Simulation summary

Compound, Case, Theory, Remark, "Core-level Se 3d5/2 binding energy (from the Fermi level, calibrated to one measured line) [eV]"
clean Ru(0001), "Se atom (bonded to 3 Ru of the surface) of reacted H2Se (split into Se (on Ru) and 2 × H (on Ru)), 0.99 nm⁻² coverage", r2SCAN ΔSCF on r2SCAN+rVV10 geometries, "its lab check passed, but had no case like this; its calibration, in a metal, may not carry over; other products may be lower", 53.86
"Ir(111), with a quarter layer of O in fcc hollows (2×2)", "Se atom (bonded to 2 H, and to Ir of the surface) of intact adsorbed H2Se, coverage 0.98 per nm²", RPBE ΔSCF on r2SCAN+rVV10 geometries, "its lab check passed, but had no case like this; its calibration, in a metal, may not carry over", 55.91
Si-terminated bare CoSi₂(111) surface (outermost trilayer Si-Co-Si), "Se atom (bonded to 2 H, and to Co of the surface) of intact adsorbed H2Se, 0.91 nm⁻² coverage", RPBE ΔSCF on r2SCAN+rVV10 geometries, "its lab check passed, but had no case like this; its calibration, in a metal, may not carry over; at best metastable, as a reacted form is lower", 55.93